## 4H-SiC (P63mc), Ga on Si's site next to Mg on Si's site, 4H polytype, charge 0, spin 3/2, on the hexagonal site of Si and the quasi-cubic site of Si, about Cs symmetry
DD-PBE0 on HSE06 geometries results
remark: such values missed their lab check; not corrected for spin contamination; values under 150 MHz may be the supercell's
spin-spin dipolar zero-field splitting parameter D: -269 MHz
spin-spin ZFS parameter abs(ESS): 11 MHz